Relaxed structures from a DFT study of these cases:
- interstitial O in YSi (Cmcm)
- interstitial O next to a vacancy of Y in YSi (Cmcm)
- interstitial O next to a vacancy of Si in YSi (Cmcm)

They can include metastable forms and reference structures, such as a clean host or a free molecule. Learned potentials proposed many of the starting structures, and made any amorphous part.

A periodic cell (OSi96Y96), relaxed in r2SCAN:
193
Lattice="17.1315 0 0 -8.5658 10.5646 -11.5273 -8.5658 10.5646 11.5273" pbc="T T T"
Si -6.436 11.362 -10.572
Si -2.141 11.363 -10.567
Si 2.153 11.362 -10.572
Si 6.424 11.203 -10.445
Y -8.576 12.043 -8.652
Y 4.293 12.043 -8.652
Si 6.424 9.705 -8.596
Si -6.428 9.767 -8.644
Si -2.141 9.766 -8.648
Si 2.145 9.767 -8.644
Y -4.287 12.045 -8.649
Y 0.005 12.045 -8.649
Y -4.284 9.079 -6.724
Y 0.001 9.079 -6.724
Y 4.274 9.067 -6.704
Y 8.575 9.067 -6.704
Si -6.429 11.361 -6.727
Si -2.141 11.358 -6.73
Si 2.146 11.361 -6.727
Si 6.424 11.351 -6.719
Y -10.707 14.357 -6.717
Y -6.432 14.359 -6.73
Y -2.141 14.355 -6.73
Y 2.15 14.359 -6.73
Si -0.007 4.48 -4.784
Si 4.279 4.48 -4.8
Si 8.57 4.48 -4.8
Si 12.855 4.48 -4.784
Y -2.141 6.757 -4.796
Y 2.144 6.768 -4.807
Y 6.424 6.762 -4.807
Y 10.704 6.768 -4.807
Si 6.424 9.748 -4.791
Si -6.422 9.77 -4.801
Si -2.141 9.768 -4.807
Si 2.139 9.77 -4.801
Y -8.568 12.047 -4.803
Y -4.283 12.05 -4.809
Y 0.001 12.05 -4.809
Y 4.286 12.047 -4.803
Si -4.286 15.042 -4.806
Si 0.004 15.042 -4.806
Si -8.569 15.051 -4.804
Si 4.286 15.051 -4.804
Y 2.142 3.799 -2.874
Y 6.424 3.799 -2.882
Y 10.706 3.799 -2.874
Si -4.293 6.121 -2.895
Si 0.011 6.121 -2.895
Si 4.283 6.079 -2.883
Si 8.565 6.079 -2.883
Y -4.283 9.098 -2.886
Y 0.001 9.098 -2.886
Y 4.281 9.085 -2.876
Y 8.567 9.085 -2.876
Si -6.425 11.37 -2.883
Si -2.141 11.367 -2.886
Si 2.143 11.37 -2.883
Si 6.424 11.361 -2.882
Y -10.707 14.366 -2.883
Y -6.427 14.364 -2.883
Y -2.141 14.36 -2.883
Y 2.144 14.364 -2.883
Si -12.849 16.647 -2.883
Si -8.566 16.647 -2.883
Si -4.282 16.639 -2.886
Si -0.001 16.639 -2.886
Y -2.141 3.765 -2.757
Y -0.078 1.537 -0.961
Y 4.283 1.487 -0.961
Y 8.565 1.487 -0.961
Y 12.927 1.537 -0.961
O 14.99 2.44 -0.961
Si 4.287 4.49 -0.961
Si 8.561 4.49 -0.961
Si 0.088 4.623 -0.961
Si 12.76 4.623 -0.961
Y -2.141 6.787 -0.961
Y 2.157 6.796 -0.961
Y 6.424 6.77 -0.961
Y 10.691 6.796 -0.961
Si -6.423 9.785 -0.961
Si -2.141 9.777 -0.961
Si 2.14 9.785 -0.961
Si 6.424 9.782 -0.961
Y -8.567 12.055 -0.961
Y -4.283 12.055 -0.961
Y 0 12.055 -0.961
Y 4.284 12.055 -0.961
Si -4.285 15.048 -0.961
Si 0.002 15.048 -0.961
Si -8.567 15.053 -0.961
Si 4.284 15.053 -0.961
Y -10.707 17.332 -0.961
Y -6.423 17.329 -0.961
Y -2.141 17.317 -0.961
Y 2.14 17.329 -0.961
Y -2.141 3.765 0.836
Y 2.142 3.799 0.952
Y 6.424 3.799 0.961
Y 10.706 3.799 0.952
Si -4.293 6.121 0.974
Si 0.011 6.121 0.974
Si 4.283 6.079 0.961
Si 8.565 6.079 0.961
Y -4.283 9.098 0.965
Y 0.001 9.098 0.965
Y 4.281 9.085 0.954
Y 8.567 9.085 0.954
Si -6.425 11.37 0.962
Si -2.141 11.367 0.965
Si 2.143 11.37 0.962
Si 6.424 11.361 0.961
Y -10.707 14.366 0.961
Y -6.427 14.364 0.962
Y -2.141 14.36 0.962
Y 2.144 14.364 0.962
Si -12.849 16.647 0.962
Si -8.566 16.647 0.962
Si -4.282 16.639 0.964
Si -0.001 16.639 0.964
Y -12.854 19.647 0.958
Y -8.561 19.647 0.958
Y -4.288 19.635 0.962
Y 0.005 19.635 0.962
Si -0.007 4.48 2.863
Si 4.279 4.48 2.879
Si 8.57 4.48 2.879
Si 12.855 4.48 2.863
Y -2.141 6.757 2.875
Y 2.144 6.768 2.886
Y 6.424 6.762 2.886
Y 10.704 6.768 2.886
Si 6.424 9.748 2.87
Si -6.422 9.77 2.88
Si -2.141 9.768 2.886
Si 2.139 9.77 2.88
Y -8.568 12.047 2.882
Y -4.283 12.05 2.888
Y 0.001 12.05 2.888
Y 4.286 12.047 2.882
Si -4.286 15.042 2.885
Si 0.004 15.042 2.885
Si -8.569 15.051 2.883
Si 4.286 15.051 2.883
Y -10.707 17.333 2.882
Y -6.426 17.327 2.885
Y -2.141 17.304 2.896
Y 2.143 17.327 2.885
Si -4.279 6.074 4.797
Si -0.003 6.074 4.797
Si 4.281 6.07 4.8
Si 8.568 6.07 4.8
Y -4.284 9.079 4.803
Y 0.001 9.079 4.803
Y 4.274 9.067 4.783
Y 8.575 9.067 4.783
Si -6.429 11.361 4.805
Si -2.141 11.358 4.809
Si 2.146 11.361 4.805
Si 6.424 11.351 4.798
Y -10.707 14.357 4.796
Y -6.432 14.359 4.808
Y -2.141 14.355 4.809
Y 2.15 14.359 4.808
Si -12.845 16.638 4.809
Si -8.569 16.638 4.809
Si -4.285 16.634 4.806
Si 0.002 16.634 4.806
Y 6.424 6.739 6.71
Y -2.141 6.769 6.724
Y 2.14 6.762 6.721
Y 10.709 6.762 6.721
Si 6.424 9.705 6.675
Si -6.428 9.767 6.723
Si -2.141 9.766 6.727
Si 2.145 9.767 6.723
Y -8.576 12.043 6.731
Y -4.287 12.045 6.728
Y 0.005 12.045 6.728
Y 4.293 12.043 6.731
Si 6.424 11.203 8.524
Y -4.288 9.082 8.648
Y 0.005 9.082 8.648
Y 4.278 9.07 8.644
Y 8.571 9.07 8.644
Si -2.141 11.363 8.646
Si -6.436 11.362 8.651
Si 2.153 11.362 8.651
Si 6.424 9.706 10.567
Si -6.433 9.772 10.567
Si -2.141 9.771 10.567
Si 2.151 9.772 10.567

A periodic cell (OSi96Y95), relaxed in r2SCAN:
192
Lattice="17.1315 0 0 -8.5658 10.5646 -11.5273 -8.5658 10.5646 11.5273" pbc="T T T"
Si -6.414 11.355 -10.554
Si -2.141 11.359 -10.56
Si 2.132 11.355 -10.554
Si 6.424 11.195 -10.474
Y -8.576 12.041 -8.659
Y 4.294 12.041 -8.659
Si 6.424 9.722 -8.594
Si -6.423 9.763 -8.635
Si -2.141 9.762 -8.639
Si 2.14 9.763 -8.635
Y -4.28 12.044 -8.638
Y -0.003 12.044 -8.638
Y -4.284 9.075 -6.715
Y 0.001 9.075 -6.715
Y 4.275 9.073 -6.703
Y 8.573 9.073 -6.703
Si -6.429 11.364 -6.724
Si -2.141 11.355 -6.72
Si 2.146 11.364 -6.724
Si 6.424 11.358 -6.719
Y -10.707 14.357 -6.727
Y -6.439 14.362 -6.737
Y -2.141 14.359 -6.726
Y 2.156 14.362 -6.737
Si -0.017 4.526 -4.777
Si 4.29 4.487 -4.81
Si 8.558 4.487 -4.81
Si 12.866 4.526 -4.777
Y -2.141 6.713 -4.777
Y 2.16 6.779 -4.807
Y 6.424 6.769 -4.816
Y 10.689 6.779 -4.807
Si -6.424 9.777 -4.797
Si -2.141 9.758 -4.801
Si 2.142 9.777 -4.797
Si 6.424 9.756 -4.792
Y -8.568 12.053 -4.802
Y -4.283 12.05 -4.803
Y 0.001 12.05 -4.803
Y 4.285 12.053 -4.802
Si -8.57 15.056 -4.811
Si -4.288 15.052 -4.808
Si 0.005 15.052 -4.808
Si 4.287 15.056 -4.811
Y 2.19 3.817 -2.886
Y 6.424 3.804 -2.885
Y 10.658 3.817 -2.886
Si -4.321 6.103 -2.9
Si 0.038 6.103 -2.9
Si 4.299 6.086 -2.884
Si 8.549 6.086 -2.884
Y -4.285 9.08 -2.884
Y 0.002 9.08 -2.884
Y 4.287 9.09 -2.875
Y 8.561 9.09 -2.875
Si -6.425 11.371 -2.88
Si -2.141 11.356 -2.88
Si 2.142 11.371 -2.88
Si 6.424 11.365 -2.882
Y -10.707 14.37 -2.886
Y -6.428 14.37 -2.886
Y -2.141 14.362 -2.886
Y 2.145 14.37 -2.886
Si -12.849 16.652 -2.887
Si -8.565 16.652 -2.887
Si -4.283 16.656 -2.886
Si 0 16.656 -2.886
O 14.99 2.119 -1.23
Y 4.293 1.488 -0.956
Y 8.556 1.488 -0.956
Si 4.296 4.491 -0.96
Si 8.553 4.491 -0.96
Si 0.052 4.601 -0.991
Si 12.797 4.601 -0.991
Y -2.141 6.714 -1.006
Y 2.168 6.793 -0.966
Y 6.424 6.775 -0.952
Y 10.681 6.793 -0.966
Si -6.424 9.782 -0.96
Si -2.141 9.756 -0.958
Si 2.141 9.782 -0.96
Si 6.424 9.79 -0.958
Y -4.282 12.049 -0.958
Y -0.001 12.049 -0.958
Y -8.566 12.058 -0.961
Y 4.284 12.058 -0.961
Si -4.287 15.05 -0.964
Si 0.004 15.05 -0.964
Si -8.566 15.056 -0.962
Si 4.283 15.056 -0.962
Y -10.707 17.333 -0.96
Y -6.421 17.336 -0.964
Y -2.141 17.311 -0.961
Y 2.138 17.336 -0.964
Y 0.009 1.544 -0.938
Y 12.839 1.544 -0.938
Si -2.141 20.245 -0.935
Y -2.141 3.679 0.715
Y 2.146 3.799 0.939
Y 10.703 3.799 0.939
Si -4.294 6.088 0.946
Si 0.011 6.088 0.946
Y 6.424 3.797 0.964
Si 4.284 6.078 0.963
Si 8.564 6.078 0.963
Y -4.284 9.079 0.962
Y 0.001 9.079 0.962
Y 4.283 9.087 0.958
Y 8.566 9.087 0.958
Si -6.427 11.366 0.964
Si -2.141 11.353 0.967
Si 2.144 11.366 0.964
Si 6.424 11.367 0.961
Y -10.707 14.368 0.962
Y -6.429 14.363 0.96
Y -2.141 14.355 0.959
Y 2.146 14.363 0.96
Si -12.849 16.646 0.962
Si -8.566 16.646 0.962
Si -4.283 16.635 0.963
Si 0 16.635 0.963
Y -12.848 19.642 0.964
Y -8.566 19.642 0.964
Y -4.291 19.635 0.969
Y 0.008 19.635 0.969
Si -0.022 4.462 2.831
Si 12.871 4.462 2.831
Si 4.279 4.481 2.879
Si 8.569 4.481 2.879
Y -2.141 6.74 2.852
Y 2.14 6.761 2.881
Y 6.424 6.759 2.87
Y 10.709 6.761 2.881
Si -6.429 9.767 2.888
Si -2.141 9.755 2.884
Si 2.146 9.767 2.888
Si 6.424 9.756 2.865
Y -8.571 12.049 2.888
Y -4.29 12.041 2.889
Y 0.007 12.041 2.889
Y 4.288 12.049 2.888
Si -8.567 15.048 2.891
Si -4.288 15.038 2.883
Si 0.005 15.038 2.883
Si 4.285 15.048 2.891
Y -10.707 17.331 2.884
Y -6.424 17.328 2.88
Y -2.141 17.305 2.894
Y 2.141 17.328 2.88
Si -4.276 6.071 4.782
Si -0.007 6.071 4.782
Si 4.28 6.074 4.797
Si 8.568 6.074 4.797
Y -4.288 9.076 4.805
Y 0.005 9.076 4.805
Y 4.292 9.075 4.803
Y 8.557 9.075 4.803
Si 6.424 11.343 4.821
Si -6.447 11.363 4.82
Si -2.141 11.353 4.801
Si 2.164 11.363 4.82
Y -10.707 14.363 4.809
Y -6.433 14.361 4.819
Y -2.141 14.354 4.8
Y 2.15 14.361 4.819
Si -12.86 16.641 4.812
Si -8.555 16.641 4.812
Si -4.283 16.635 4.797
Si 0 16.635 4.797
Y -2.141 6.771 6.717
Y 2.143 6.772 6.72
Y 6.424 6.759 6.719
Y 10.706 6.772 6.72
Si 6.424 9.733 6.697
Si -6.437 9.775 6.732
Si -2.141 9.767 6.724
Si 2.154 9.775 6.732
Y -4.28 12.047 6.721
Y -0.003 12.047 6.721
Y -8.619 12.067 6.769
Y 4.336 12.067 6.769
Y -4.286 9.087 8.645
Y 0.004 9.087 8.645
Si -6.425 11.381 8.648
Si -2.141 11.365 8.645
Si 2.143 11.381 8.648
Y 4.313 9.133 8.66
Y 8.536 9.133 8.66
Si 6.424 11.547 8.796
Si -6.426 9.78 10.571
Si -2.141 9.77 10.568
Si 2.143 9.78 10.571

A periodic cell (OSi96Y95), relaxed in r2SCAN:
192
Lattice="17.1315 0 0 -8.5658 10.5646 -11.5273 -8.5658 10.5646 11.5273" pbc="T T T"
Si 6.444 11.308 -10.561
Si -6.434 11.363 -10.578
Si -2.142 11.361 -10.565
Si 2.159 11.367 -10.585
Si 2.142 9.771 -8.654
Y -8.556 12.048 -8.652
Si 6.428 9.747 -8.644
Si -6.423 9.77 -8.648
Si -2.14 9.762 -8.644
Y -4.284 12.041 -8.645
Y 0.003 12.043 -8.65
Y 4.283 12.04 -8.641
Y -4.284 9.072 -6.717
Y 0.002 9.073 -6.721
Y 4.283 9.086 -6.727
Y 8.566 9.087 -6.728
Si -6.423 11.363 -6.723
Si -2.14 11.352 -6.724
Si 2.142 11.361 -6.725
Si 6.427 11.369 -6.732
Y -10.705 14.369 -6.733
Y -6.42 14.363 -6.718
Y -2.14 14.355 -6.721
Y 2.144 14.362 -6.731
Si -0.017 4.52 -4.78
Si 4.287 4.489 -4.812
Si 8.544 4.491 -4.821
Si 12.849 4.514 -4.772
Y -2.143 6.7 -4.764
Y 2.155 6.775 -4.804
Y 6.417 6.777 -4.819
Y 10.688 6.778 -4.807
Si -2.14 9.748 -4.803
Si -6.426 9.771 -4.801
Si 2.143 9.771 -4.803
Si 6.423 9.777 -4.807
Y -4.281 12.042 -4.802
Y 0 12.041 -4.804
Y -8.567 12.053 -4.805
Y 4.285 12.055 -4.81
Si -4.282 15.042 -4.798
Si 0.005 15.042 -4.803
Si -8.567 15.056 -4.804
Si 4.284 15.056 -4.807
Y 2.188 3.81 -2.883
Y 6.419 3.801 -2.89
Y 10.615 3.808 -2.897
Si -4.318 6.09 -2.889
Si 0.03 6.071 -2.877
Si 4.297 6.085 -2.884
Si 8.535 6.092 -2.893
Y -4.286 9.08 -2.886
Y 0.002 9.066 -2.88
Y 4.29 9.089 -2.885
Y 8.554 9.091 -2.883
Si -2.139 11.347 -2.881
Si -6.428 11.368 -2.883
Si 2.144 11.364 -2.884
Si 6.423 11.371 -2.885
Y -10.708 14.368 -2.883
Y -6.428 14.364 -2.88
Y -2.139 14.352 -2.88
Y 2.146 14.36 -2.882
Si -12.848 16.642 -2.881
Si -8.567 16.647 -2.881
Si -4.28 16.634 -2.88
Si 0.003 16.63 -2.881
Y -0.014 1.506 -0.985
Y 4.288 1.485 -0.961
Y 8.551 1.485 -0.962
Y 12.929 1.561 -1
O 14.024 3.48 -0.974
Si 4.298 4.49 -0.955
Si 8.543 4.502 -0.958
Si 0.067 4.554 -0.964
Si 12.733 4.564 -1.035
Y -2.123 6.743 -0.994
Y 2.168 6.783 -0.959
Y 6.421 6.776 -0.958
Y 10.642 6.817 -0.963
Si -6.43 9.78 -0.962
Si -2.142 9.753 -0.959
Si 2.145 9.775 -0.961
Si 6.422 9.782 -0.96
Y -4.283 12.045 -0.96
Y 0.003 12.044 -0.96
Y -8.57 12.057 -0.96
Y 4.284 12.054 -0.96
Si -4.285 15.043 -0.96
Si 0.003 15.041 -0.961
Si -8.568 15.056 -0.959
Si 4.283 15.054 -0.958
Y -10.709 17.333 -0.958
Y -6.423 17.333 -0.962
Y -2.14 17.315 -0.958
Y 2.142 17.329 -0.961
Y 10.664 3.798 0.949
Si -4.275 6.051 0.931
Y -2.106 3.781 0.96
Y 2.154 3.798 0.959
Y 6.422 3.799 0.971
Si 0.02 6.092 0.96
Si 4.287 6.081 0.97
Si 8.551 6.086 0.972
Y -4.285 9.08 0.959
Y 0.003 9.075 0.958
Y 4.286 9.087 0.966
Y 8.559 9.088 0.965
Si -6.428 11.366 0.961
Si -2.141 11.355 0.961
Si 2.144 11.366 0.963
Si 6.423 11.364 0.965
Y -10.708 14.367 0.965
Y -6.43 14.363 0.962
Y -2.142 14.356 0.961
Y 2.145 14.362 0.964
Si -12.848 16.644 0.964
Si -8.568 16.647 0.964
Si -4.285 16.638 0.959
Si 0.002 16.635 0.958
Y -12.85 19.645 0.957
Y -8.562 19.644 0.957
Y -4.284 19.64 0.957
Y 0.01 19.634 0.959
Si 0.026 4.492 2.892
Si 4.286 4.484 2.888
Si 8.561 4.482 2.888
Si 12.846 4.461 2.859
Y -2.141 6.762 2.877
Y 2.153 6.772 2.896
Y 6.423 6.77 2.9
Y 10.714 6.76 2.874
Si -6.425 9.765 2.88
Si -2.14 9.763 2.88
Si 2.144 9.772 2.885
Si 6.424 9.759 2.885
Y -8.57 12.048 2.888
Y -4.288 12.045 2.883
Y 0.004 12.045 2.886
Y 4.287 12.051 2.889
Si -8.567 15.048 2.892
Si -4.289 15.046 2.88
Si 0 15.047 2.881
Si 4.281 15.051 2.892
Y -10.709 17.333 2.884
Y -6.423 17.332 2.878
Y -2.144 17.326 2.871
Y 2.138 17.329 2.88
Si -4.283 6.095 4.804
Si 0.004 6.09 4.807
Si 4.284 6.074 4.811
Si 8.569 6.074 4.805
Y -4.286 9.078 4.796
Y 0.003 9.082 4.804
Y 4.282 9.082 4.806
Y 8.572 9.08 4.803
Si -6.437 11.361 4.811
Si -2.143 11.358 4.8
Si 2.153 11.364 4.813
Si 6.426 11.368 4.827
Y -10.711 14.369 4.806
Y -6.432 14.363 4.815
Y -2.147 14.362 4.793
Y 2.141 14.365 4.817
Si -12.862 16.647 4.812
Si -8.555 16.641 4.816
Si -4.286 16.644 4.794
Si -0.006 16.647 4.791
Y 6.428 6.746 6.723
Y -2.143 6.77 6.721
Y 2.145 6.767 6.731
Y 10.709 6.764 6.722
Si 6.431 9.727 6.716
Si -6.427 9.777 6.727
Si -2.141 9.767 6.723
Si 2.147 9.778 6.732
Y -4.281 12.047 6.721
Y -0.004 12.049 6.723
Y -8.588 12.07 6.746
Y 4.308 12.067 6.743
Y -4.285 9.084 8.649
Y 0.003 9.083 8.645
Y 4.283 9.062 8.643
Y 8.578 9.056 8.64
Si 6.444 11.232 8.619
Si -6.435 11.375 8.646
Si -2.143 11.362 8.643
Si 2.158 11.374 8.648
Si 6.432 9.746 10.565
Si -6.426 9.775 10.562
Si -2.143 9.77 10.566
Si 2.146 9.777 10.562

A periodic cell (OSi96Y95), relaxed in r2SCAN:
192
Lattice="17.1315 0 0 -8.5658 10.5646 -11.5273 -8.5658 10.5646 11.5273" pbc="T T T"
Si -6.439 11.366 -10.574
Si -2.141 11.36 -10.567
Si 2.156 11.366 -10.574
Si 6.424 11.363 -10.579
Si -6.424 9.774 -8.644
Si -2.141 9.768 -8.645
Si 2.141 9.774 -8.644
Si 6.424 9.753 -8.639
Y -4.286 12.049 -8.649
Y 0.003 12.049 -8.649
Y -8.57 12.052 -8.648
Y 4.287 12.052 -8.648
Y -4.283 9.089 -6.722
Y 0 9.089 -6.722
Y 4.284 9.089 -6.723
Y 8.565 9.089 -6.723
Si -6.426 11.371 -6.725
Si -2.141 11.36 -6.726
Si 2.143 11.371 -6.725
Si 6.424 11.363 -6.727
Y -10.707 14.371 -6.726
Y -6.428 14.368 -6.726
Y -2.141 14.356 -6.725
Y 2.145 14.368 -6.726
Si 4.29 4.492 -4.806
Si 8.558 4.492 -4.806
Si 0.025 4.595 -4.783
Si 12.824 4.595 -4.783
Y -2.141 6.723 -4.763
Y 2.162 6.791 -4.799
Y 6.424 6.776 -4.801
Y 10.686 6.791 -4.799
Si -6.424 9.782 -4.803
Si -2.141 9.76 -4.802
Si 2.141 9.782 -4.803
Si 6.424 9.788 -4.807
Y -4.282 12.048 -4.801
Y -0.001 12.048 -4.801
Y -8.566 12.059 -4.806
Y 4.284 12.059 -4.806
Si -4.288 15.044 -4.802
Si 0.005 15.044 -4.802
Si -8.566 15.059 -4.805
Si 4.283 15.059 -4.805
Y 2.179 3.815 -2.883
Y 6.424 3.801 -2.883
Y 10.669 3.815 -2.883
Si -4.316 6.099 -2.869
Si 0.033 6.099 -2.869
Si 4.296 6.084 -2.882
Si 8.553 6.084 -2.882
Y -4.284 9.077 -2.877
Y 0.001 9.077 -2.877
Y 4.285 9.09 -2.891
Y 8.563 9.09 -2.891
Si -6.425 11.368 -2.882
Si -2.141 11.351 -2.877
Si 2.143 11.368 -2.882
Si 6.424 11.371 -2.888
Y -10.707 14.372 -2.882
Y -6.429 14.364 -2.881
Y -2.141 14.351 -2.877
Y 2.146 14.364 -2.881
Si -12.85 16.65 -2.882
Si -8.564 16.65 -2.882
Si -4.283 16.63 -2.874
Si 0 16.63 -2.874
Y -0.03 1.504 -0.978
Y 4.285 1.485 -0.958
Y 8.564 1.485 -0.958
Y 12.879 1.504 -0.978
Si -0.02 4.524 -0.984
Si 4.288 4.484 -0.958
Si 8.561 4.484 -0.958
Si 12.868 4.524 -0.984
Y -2.141 6.708 -0.986
Y 2.156 6.775 -0.96
Y 6.424 6.761 -0.974
Y 10.692 6.775 -0.96
Si -6.426 9.771 -0.965
Si -2.141 9.754 -0.954
Si 2.143 9.771 -0.965
Si 6.424 9.764 -0.983
Y -4.284 12.043 -0.956
Y 0.001 12.043 -0.956
Y -8.568 12.051 -0.965
Y 4.286 12.051 -0.965
Si -4.288 15.038 -0.955
Si 0.005 15.038 -0.955
Si -8.569 15.056 -0.958
Si 4.286 15.056 -0.958
Y -10.707 17.337 -0.961
Y -6.425 17.331 -0.959
Y 2.142 17.331 -0.959
Y -2.141 17.296 -0.938
Si -2.141 20.27 -0.916
Y 2.135 3.8 0.949
Y 10.714 3.8 0.949
Y 4.28 9.065 0.942
Y 8.568 9.065 0.942
Si 6.424 11.332 0.948
Y -2.141 3.804 0.965
Y 6.424 3.794 0.962
Si -4.295 6.079 0.955
Si 0.013 6.079 0.955
Si 4.284 6.071 0.962
Si 8.564 6.071 0.962
Y -4.288 9.076 0.961
Y 0.005 9.076 0.961
Si -6.434 11.361 0.962
Si -2.141 11.354 0.966
Si 2.151 11.361 0.962
Y -10.707 14.36 0.955
Y -6.434 14.362 0.967
Y -2.141 14.352 0.968
Y 2.151 14.362 0.967
Si -12.847 16.65 0.964
Si -8.567 16.65 0.964
Si -4.286 16.634 0.963
Si 0.003 16.634 0.963
Y -12.851 19.647 0.963
Y -8.564 19.647 0.963
Y -4.29 19.641 0.975
Y 0.007 19.641 0.975
Si 6.424 9.677 2.812
Si 0 4.489 2.876
Si 4.279 4.483 2.881
Si 8.57 4.483 2.881
Si 12.848 4.489 2.876
Y 6.424 6.747 2.886
Y -2.141 6.773 2.883
Y 2.149 6.771 2.887
Y 10.7 6.771 2.887
Si -6.435 9.772 2.885
Si -2.141 9.766 2.885
Si 2.152 9.772 2.885
Y -8.586 12.038 2.875
Y -4.291 12.045 2.886
Y 0.008 12.045 2.886
Y 4.303 12.038 2.875
Si -4.288 15.047 2.886
Si 0.005 15.047 2.886
Si -8.564 15.053 2.898
Si 4.281 15.053 2.898
Y -10.707 17.332 2.887
Y -6.42 17.336 2.877
Y -2.141 17.33 2.873
Y 2.137 17.336 2.877
Si -4.285 6.089 4.801
Si 0.002 6.089 4.801
Si 4.283 6.08 4.804
Si 8.565 6.08 4.804
Y -4.291 9.088 4.807
Y 0.008 9.088 4.807
Y 4.307 9.117 4.808
Y 8.541 9.117 4.808
Si 6.424 11.33 4.787
Si -6.442 11.379 4.814
Si -2.141 11.366 4.802
Si 2.159 11.379 4.814
Y -6.426 14.372 4.823
Y -2.141 14.368 4.8
Y 2.143 14.372 4.823
Si -4.281 16.648 4.799
Si -0.002 16.648 4.799
Si -12.869 16.674 4.807
Si -8.546 16.674 4.807
Y -10.707 14.4 4.855
O 6.424 12.6 6.114
Y 6.424 6.726 6.726
Y -2.141 6.774 6.723
Y 2.147 6.772 6.726
Y 10.702 6.772 6.726
Si -6.441 9.788 6.73
Si -2.141 9.774 6.725
Si 2.158 9.788 6.73
Y -4.28 12.055 6.726
Y -0.003 12.055 6.726
Si 6.424 9.632 6.751
Y -8.634 12.116 6.753
Y 4.351 12.116 6.753
Y -4.29 9.088 8.644
Y 0.007 9.088 8.644
Si -2.141 11.365 8.647
Y 4.274 9.061 8.656
Y 8.575 9.061 8.656
Si 6.424 11.161 8.724
Si -6.44 11.379 8.654
Si 2.157 11.379 8.654
Si -6.429 9.778 10.57
Si -2.141 9.769 10.567
Si 2.146 9.778 10.57
